{"compound": "interstitial O at the coincidence interface of B20 CoSi(001) with O-terminated α-quartz SiO2(0001)", "system": "1 solute per 1.54 nm², 8:7 surface unit cell match, twist angle 0°, SiO2 strain 2.9% and 1.8%", "method": "DFT (PBEsol)", "remark": "the same calculation in r2SCAN missed its lab check; an idealized interface, with no sites tried inside the SiO2; the partner has distorted; the host has moments that may be an artifact; the interface was relaxed in a higher electronic state; the conductor would break within itself first; the fracture surfaces are metastable; the bare oxygen-rich face may have a lower form", "solute-induced change in the work of separation per solute atom in the Rice-Wang model, solute on the CoSi side after fracture (negative = embrittling) [eV]": -0.52}
{"compound": "4-formula-unit perovskite SrTiO3 cell containing 2 Er in place of Ti and 1 vacant O site", "system": "lowest-energy configuration found, zero stress, space group Pm, pseudocubic axes with a ≤ b ≤ c", "method": "PBEsol on r2SCAN+rVV10 geometries", "remark": "this method missed its lab check", "ε∞ along a": 4.51, "ε∞ along b": 4.63, "optical dielectric constant along the c axis": 4.17}
{"compound": "RuCp2 adsorbed on fluorinated rutile SnO2(110), with 4.7 terminal F and 4.7 bridging F per nm²", "system": "adsorbed without dissociation, 0.78/nm²", "method": "r2SCAN+rVV10", "remark": "the gap nearly closes, so it's sensitive to the cell and method", "nonlocal correlation contribution to the adsorption energy (dispersion) [eV]": -0.48}
{"compound": "decomposition of adsorbed CH3C to adsorbed CH3 and adsorbed atomic carbon on the Ru(10-11) surface", "method": "harmonic transition-state theory on rev-vdW-DF2", "remark": "this method missed its lab check on barriers", "base-10 logarithm of the forward reaction rate constant in s⁻¹ at 200 °C": -0.3, "base-10 logarithm of the forward reaction rate constant in s⁻¹ at 300 °C": 2.0, "base-10 logarithm of the forward reaction rate constant in s⁻¹ at 400 °C": 3.7, "log10 of the reverse rate coefficient in s⁻¹ per surface site at 300 °C, for unit coverages of the reacting species": 0.5}
{"compound": "amorphous HfO2 with 6.7 OH per nm²", "system": "reaction O-H* + EtI → O-C2H5* + HI (EtI = iodoethane), 1.19 nm² cell, gas at 10 Pa", "method": "transition-state theory on optB88-vdW//r2SCAN+rVV10", "remark": "not checked against measurements; one patch of a glass that a learned potential made", "Arrhenius-form activation energy for release of the gaseous product from the surface at 250 °C [eV]": 0.41, "log10(k_des/s⁻¹) of the gaseous product at 250 °C": 11.2}
{"compound": "the reaction SiH2N(C(CH3)(NCH3))(CH3)* → Me-amd* + SiH2* on Si-terminated NiSi2(111)", "system": "Me-amd: N,N'-dimethylacetamidinate", "method": "RPBE//rev-vdW-DF2", "remark": "not checked against measurements", "reaction energy at infinite separation of the adsorbed species [eV]": -0.04}
{"compound": "Al(C2H5)Br/Al3Ti(110) (Al-terminated)", "method": "rev-vdW-DF2", "remark": "this method missed its lab check", "reaction energy to form it from solid aluminum and gaseous HBr, CH4 and H2 [eV]": -1.00}
{"compound": "layered hexagonal (held flat) GaN with Hf on 12.5% of the cation sites and compensating vacancies on 4.17% of the cation sites", "system": "stress-free, one quasi-random Ga40Hf6N48 cell", "method": "DFT-LDA", "remark": "not checked against measurements", "ΔE relative to wurtzite [meV per formula unit]": 298.0}
{"compound": "gas-phase dissociation BMe2(NEtMe)⁺ → BMe2 + NEtMe⁺ (rearranged)", "method": "ωB97M-V//ωB97X-D3(BJ)", "remark": "not checked against measurements", "0 K dissociation energy [eV]": 2.19}
{"compound": "homogeneous gas reaction MoO2Cl2 + SiCl3 → MoO2Cl + SiCl4 (abstraction route)", "method": "transition-state theory with Eckart tunneling on PBE0-D3(BJ)//ωB97X-D3(BJ)", "remark": "not checked against measurements; overstated, as the saddle lies below the reactants", "log10 of the high-pressure-limit rate constant (cm³ molecule⁻¹ s⁻¹) at 100 °C": -14.6, "log10 of the high-pressure-limit rate constant (cm³ molecule⁻¹ s⁻¹) at 200 °C": -14.8, "log10 of the high-pressure-limit rate constant (cm³ molecule⁻¹ s⁻¹) at 300 °C": -14.9, "log10 of the high-pressure-limit rate constant (cm³ molecule⁻¹ s⁻¹) at 400 °C": -14.9}
{"compound": "bare (110)-oriented molybdenum surface", "system": "ordered monolayer of the carboxylic acid C13H10O2 (R-COOH → RCOO* + ½ H2, R = biphenyl-4-yl), coverage 3.58 molecules nm⁻², 1 per surface cell", "method": "rev-vdW-DF2", "remark": "this kind of calculation missed its lab check; such tilts were far too large; a carboxylate has bent over, and binds through its carbon too", "tail-group tilt (from surface normal) [degrees]": 42}
{"compound": "gas-phase reaction W(NtBu)2(OEt)2 → W(NtBu)2(OEt) + OEt", "method": "ωB97M-V//PBE0-D3(BJ)", "remark": "not checked against measurements", "bond strength as the dissociation enthalpy at T = 298 K [kJ/mol]": 414.7, "reaction Gibbs free energy at 298 K and 1 bar [kJ/mol]": 348, "reaction Gibbs free energy at 500 K and 1 bar [kJ/mol]": 300, "reaction Gibbs free energy at 700 K and 1 bar [kJ/mol]": 252}